Computed values

| compound | system | theory | average length of the stretching bonds [Å] |
|---|---|---|---|
| α-cristobalite SiO2(101) surface with 4.9 single silanol groups per nm² | band of the antisymmetric Si-O stretch of O bonded to two Si (one mode per cell) at the reacting site before the step O-SiMe3* + SiCl4 → O-SiCl3* + SiMe3Cl (earlier: SiMe3(NMe2) binds at O-H and loses NMe2 as HNMe2), simulation cell of 1.6 nm² | rev-vdW-DF2 | 1.640 |